PtNi6Zn2 (C2/m), (100) surface, 3.8 Å film | vdW-DF | magnetic moment: 0.41 Bohr magnetons per atom
Ti3Ir (Fm-3m, #225) | r2SCAN+SOC | ΔH_f: -0.56 eV atom⁻¹
Y3Ag2Ga (C2/m) | PET-OMAD-S (machine-learned potential) | volume per atom: 22.7 Å3/atom
Y3Sb2Se (P-3m1), (11-20) surface, 6.4 Å film | HISS+SOC | D(E) averaged from about 0.2 eV below to about 0.2 eV above E_F: 0.345 states/eV per atom
SrPt3Ga2 (P6/mmm, #191) | HSE12+SOC (remark: doubtful) | D(E) averaged from about 0.4 eV below to about 0.4 eV above E_F: 0.174 states/eV per atom
LaH2Cl (R-3m, #166) | DFT (LDA) | electron band mass: 2.69 m_e
TbCoC (P42/mmc, #131), Y_Tb, doped with 25% yttrium | PBEsol+DMFT | largest paramagnetic-state d-shell local moment at long times: 0.574 Bohr magnetons | largest unscreened (instantaneous) d-shell local moment: 1.518 Bohr magnetons
Al2SiO5 (Pnnm) | PBE0-1/3 | calculated maximum gap around the Fermi energy: 8.478 eV | calculated energy gap between occupied and unoccupied states: 8.478 eV [observed: band gap 9.2 eV (andalusite, 300 K, normal-incidence specular reflectance)]
Ti4Mo(001) surface (P21/m, #11), 8.0 Å slab | DFT-PBEsol | specific surface energy: 1.76 J/m^2
PbSnPo2 (R-3m), (10-10) surface, 8.0 Å film | optB88-vdW | E_vac − E_CBM: 4.01 eV
BaMg2Ag4Zn (R-3m), (11-20) surface, 11.5 Å film | DFT-PBEsol | D(E) averaged from about 0.2 eV below to about 0.2 eV above E_F: 0.506 states/eV per atom
K2HgSnTe4 (I-42m, #121) | DFT-PBEsol | shear modulus (VRH average): 9.60 GPa | isotropic Young's modulus in the Voigt–Reuss–Hill (VRH) scheme: 24.61 GPa | C11: 31.35 GPa | C12: 13.42 GPa | C13: 9.16 GPa | C33: 43.88 GPa
La6IrP2Se3 (P-1, #2), La_i^0, relative to the pure elements, supercell of 36 atoms | hybrid DFT (HSE06) (remark: doubtful: it includes the strain energy of another functional's geometry) | formation enthalpy: 3.23 eV
In3AlP3Sb (Pm, #6), Al_In^0 (next to 4 P), 32-site supercell | HISS | calculated maximum gap around the Fermi energy: 0.832 eV | calculated energy gap between occupied and unoccupied states: 0.832 eV
AsP3 (R3) | DFT (r2SCAN) | C44: 40.48 GPa | isotropic Poisson ratio (VRH): 0.267 | speed of sound (longitudinal, polycrystalline): 4.744 km/s | polycrystalline shear wave velocity: 2.675 km/s | Debye temperature from elastic constants: 322.9 K
TiRuRhIn (F-43m, #216) | hybrid DFT (HSE06) (remark: doubtful: it includes the strain energy of another functional's geometry) | ΔH_f: -0.82 eV atom⁻¹
ScAgZrS4 (Imma, #74) | HSE03 | calculated maximum gap around the Fermi energy: 1.254 eV | calculated energy gap between occupied and unoccupied states: 1.254 eV
Mg12RhIn3 (P4/mmm, #123), H_i^0, relative to the pure elements, supercell of 32 atoms | DFT-PBEsol | formation enthalpy: -0.07 eV
UHg2(11-20) surface (P6/mmm, #191), 12.7 Å slab | hybrid DFT (HSE06) | magnetic moment: 1.06 Bohr magnetons per atom
NaSrAs(110) surface (F-43m, #216), 12.6 Å slab | DFT (r2SCAN) | valence band maximum below the vacuum level: 3.67 eV
Mg4GaSn (P4/mmm, #123) | PET-OMat-S (machine-learned potential) | B_0: 40 GPa
NbPd8 (I4/mmm) | PBEsol+DMFT | largest paramagnetic-state d-shell local moment at long times: 0.066 Bohr magnetons | largest unscreened (instantaneous) d-shell local moment: 1.734 Bohr magnetons | quasiparticle mass enhancement factor m*/m_b: 1.100
CaRh6As4 (P-6m2, #187), V_Rh^0 (4-fold site), relative to the pure elements, supercell of 33 atoms | DFT-PBEsol | formation enthalpy: 0.97 eV
Ba5ZnIn2(010) surface (Pbam, #55), 21.2 Å slab | DFT-PBEsol | D(E) averaged from about 0.2 eV below to about 0.2 eV above E_F: 0.852 states/eV per atom